HSE06-D3(BJ)//r2SCAN+rVV10 run on Cl-terminated Ge(100)-(2×1) (one Cl per dimer atom), etch step (*Ge)2(*GeCl)GeCl + MeOH(g) → (*Ge)2(*GeCl)Ge(OCH3) + HCl(g) (MeOH replacing Cl), 1.28 nm² slab model (remark: not checked against measurements) finished: adsorption energy before reaction (negative if bound) = -0.30 eV, reaction energy (from the separated reactants to the separated products) = 0.53 eV, reaction energy (from the separated reactants to the adsorbed products, before desorption) = 0.28 eV, desorption energy of the gaseous product = 0.25 eV
r2SCAN run on non-crystalline In–Ga–Zn oxide with [In]:[Ga]:[Zn] = 2:1:1, O atom (bonded to 3 In; 3.12 Å from the defect) at interstitial H (charge -1; as H on metal; nearest metals Zn at 1.7 Å, Zn at 1.8 Å, In at 2.1 Å, In at 3.1 Å and In at 3.3 Å) (remark: not checked against measurements; a learned potential made the glass; usually not the lowest form at this charge; without the cell's charged background, about 0.2 eV higher per unit of positive charge; with the core hole its sign may differ) finished: initial-state O 1s binding-energy shift (relative to its element's mean in the defect-free film) = 0.39 eV, initial-state O 1s binding-energy shift (relative to the same atom without the defect) = 0.02 eV
r2SCAN run on gallium phosphide GaP (F4̄3m, #216), under [110] uniaxial tensile stress (remark: on a coarse k-mesh that may miss the band edges) finished: band gap (at r2SCAN's highest stress) = 0.02 eV
HSE06 run on non-crystalline In–Ga–Zn oxide with [In]:[Ga]:[Zn] = 1:3:6, O vacancy (charge +1; the missing O was bonded to 1 In, 1 Ga and 1 Zn; nearest metals In at 2.1 Å, Ga at 2.2 Å, Zn at 2.4 Å, Zn at 3.2 Å and Ga at 3.2 Å) (remark: not checked against measurements; a learned potential made the glass; it may ionize in a larger cell) finished: energy relative to the mean of the two neighbouring charge states (positive if this form is never stable) = 0.26 eV